DFT results

cubic CaO₄S (F4̄3m) by PBEsol -> theoretical direct band gap 5.181 eV
tetragonal ordered Mg₀.₅Zn₀.₅O (P4/mmm), -3% biaxial strain in the (001) plane by PET-OMat-S+D3(BJ) (machine-learned potential) -> mean atomic volume 9.3 A^3/atom
orthorhombic CSn (Imm2) by rev-vdW-DF2 -> formation energy from the elements 1.00 eV per atom
rhombohedral AsGaInSb (R3m), -1% uniaxial strain along [0001] by PBEsol -> mean density of states in a window of roughly ±0.2 eV centred on EF 0.105 states/eV per atom, strain-induced change in total energy 0.741 meV atom⁻¹, stress along the uniaxial loading direction (positive for tension) -0.842 GPa
CdMnO2 (C2/m), +0.8% uniaxial strain along [100] by PBE+U (remark: doubtful) -> mean atomic volume 12.4 A^3/atom
cubic Ba₂S₆SbSc (Fm3̄m) by PET-OMat-S (machine-learned potential) -> formation energy from the elements -1.27 eV per atom
MgIr6Ga6 (P6/mmm), at 4 GPa by PBEsol -> a 5.363 Å, unit-cell edge length c 8.000 Å, density 13.30 g cm⁻³, average nearest-neighbor distance 2.532 Å, shortest Ir–neighbor distance in the first coordination shell 2.512 Å, distance from Ir to its farthest first-shell neighbor 2.792 Å
hcp Ag, +3% biaxial strain in the (0001) plane by PBE+D3(BJ) (remark: doubtful) -> strain-induced change in total energy 16.41 meV atom⁻¹
Co2PdNi (Cmmm) by revTPSS -> mean density of states in a window of roughly ±0.2 eV centred on EF 0.910 states/eV per atom, mean magnitude of the group velocity on the Fermi surface 3.598 10⁵ m/s, spin polarization near the Fermi level -69.65 %, maximum site-projected spin moment 1.808 Bohr magnetons
tetragonal AlIn₂P₂Sb (I4̄m2), +1.5% biaxial strain in the (001) plane, other dimensions held by PBE -> minimum optical phonon frequency ω_min at the Γ point (imaginary modes negative) 44.44 cm⁻¹
trigonal Be₃Se₄Zn (P3m1) by PET-OMAD-S (machine-learned potential) -> formation energy from the elements -0.74 eV per atom
cubic NiSi₂ (Fm3̄m), -1.5% biaxial strain in the (111) plane by CHGNet 0.3.0 (machine-learned potential) -> strain-induced change in total energy -0.268 meV atom⁻¹, ⟨σ∥⟩ (tension positive) -0.763 GPa